First-principles data

cubic Ti4CN3 (space group Pm-3m), P = 2.5 GPa
functional: GFN1-xTB (tight binding)
mean atomic volume: 9.3 Å3/atom

triclinic ordered ZrBr1.5Cl2.5 (space group P1), under biaxial strain of +2% in the (001) plane
functional: r2SCAN
calculated smallest direct gap: 3.488 eV

rhombohedral Fe4CoPd2Ni (space group R3m)
functional: LDA
formation energy per atom: 0.16 eV atom⁻¹

monoclinic InB3N4 (space group C2/m)
functional: TPSS
calculated bandgap energy: 0.00 eV